First-principles data

* gaseous Mg(EtCp)F, name: (ethylcyclopentadienyl)fluoromagnesium: ωB97M-V//ωB97X-D3(BJ) Mg 3s contribution to the orbital occupied by the extra electron at the optimized anion geometry 65 %, added-electron orbital character not attributable to occupied free-atom shells (geometry-optimized anion) 28 %, excess-electron orbital RMS radius (optimised anion) 2.7 angstrom